{"compound": "body-centered cubic elemental ruthenium", "method": "AM05", "average DOS within approximately ±0.2 eV of the Fermi level [states/eV per atom]": 1.969}
{"compound": "CoRu2", "space_group": "Fm-3m", "system": "on the lattice of CoCu2", "method": "optB88-vdW", "average DOS within approximately ±0.2 eV of the Fermi level [states/eV per atom]": 1.536, "avg. Fermi velocity vF [10⁵ m/s]": 3.206, "spin polarisation near the Fermi level [%]": -15.21, "highest spin moment of any atom [Bohr magnetons]": 0.783}
{"compound": "Cu-Au-Ag compound Cu2AuAg", "space_group": "Pmm2, orthorhombic", "system": "(001) plane strained biaxially by +0.5%", "method": "GGA-PBE", "remark": "doubtful", "average DOS within approximately ±0.2 eV of the Fermi level [states/eV per atom]": 0.300}
{"compound": "CdSnSe2", "space_group": "P-6m2", "system": "at 1.5 GPa", "method": "r2SCAN+rVV10", "average DOS within approximately ±0.2 eV of the Fermi level [states/eV per atom]": 0.254}
{"compound": "SrFe2SnO6 (strontium iron tin oxide)", "space_group": "P4/mmm, tetragonal", "system": "under 1.5 GPa pressure", "method": "GGA-PBE", "average DOS within approximately ±0.2 eV of the Fermi level [states/eV per atom]": 0.288, "spin polarisation near the Fermi level [%]": -0.77, "highest spin moment of any atom [Bohr magnetons]": 2.956}
{"compound": "B2 AgLa", "system": "+2% biaxial strain in (001), no Poisson relaxation", "method": "GGA-PBE", "average DOS within approximately ±0.2 eV of the Fermi level [states/eV per atom]": 1.111, "avg. Fermi velocity vF [10⁵ m/s]": 4.263, "strain energy per atom [meV per atom]": 6.900, "mean in-plane stress (negative in compression) [GPa]": 1.976}
{"compound": "Cu4AlSi (copper aluminum silicide)", "space_group": "P-6m2, hexagonal", "method": "r2SCAN+rVV10", "average DOS within approximately ±0.2 eV of the Fermi level [states/eV per atom]": 0.267}
{"compound": "Rh-Cu compound RhCu", "space_group": "Cmmm, orthorhombic", "system": "under 12 GPa pressure", "method": "DFT-LDA", "average DOS within approximately ±0.2 eV of the Fermi level [states/eV per atom]": 1.140, "avg. Fermi velocity vF [10⁵ m/s]": 3.769}
{"compound": "FeCr2Se4 (iron chromium selenide)", "space_group": "C2/m, monoclinic", "system": "(010) plane strained biaxially by +1.5%", "method": "r2SCAN meta-GGA", "average DOS within approximately ±0.2 eV of the Fermi level [states/eV per atom]": 0.828, "strain energy per atom [meV per atom]": 4.349, "mean in-plane stress (negative in compression) [GPa]": 2.789}
{"compound": "antiperovskite Cr3GaN", "space_group": "Pm-3m", "system": "-2.4% biaxial strain in the (001) plane", "method": "GGA-PBEsol", "average DOS within approximately ±0.2 eV of the Fermi level [states/eV per atom]": 0.934, "strain energy per atom [meV per atom]": 25.57, "mean in-plane stress (negative in compression) [GPa]": -16.15}
{"compound": "MgTiH3", "space_group": "Cmcm", "method": "GGA-PBEsol", "average DOS within approximately ±0.2 eV of the Fermi level [states/eV per atom]": 0.336}
{"compound": "Bi2RuAlO6", "space_group": "P4/mmm", "method": "optB88-vdW", "average DOS within approximately ±0.2 eV of the Fermi level [states/eV per atom]": 0.370}